Task: estimate the r²SCAN+rVV10 result for a surface Zr atom (bonded to 7 O, and to O of the adsorbate; 1.5 Å below the adsorbate-free surface's top heavy atom) beside reacted H2O2 (split into HO2 (on Zr) and H (on O)) on clean m-ZrO₂(1̄11) (coverage 0.75 × 10¹⁴ cm⁻²) (remark: other products may be lower).
Answer: d_min(Zr–O) 2.06 Å, max. Zr-O bond distance 2.30 Å and Zr(surface)-O(adsorbate) bond distance 2.60 Å